Simulation summary

| compound | case | theory | remark | initial-state ΔBE(O 1s) vs. the O mean in the defect-free film [eV] | initial-state O 1s core-level binding energy shift relative to the same atom in the defect-free structure [eV] |
|---|---|---|---|---|---|
| amorphous In2O3 | O atom (bonded to 4 In; 3.22 Å from the defect) at an O vacancy (charge 0; the missing O was bonded to 3 In; nearest metals In at 1.5 Å, In at 1.8 Å, In at 3.0 Å, In at 3.6 Å and In at 3.7 Å) | DFT-r2SCAN | not checked against measurements; a learned potential made the glass; with the core hole its sign may differ | 0.27 | -0.04 |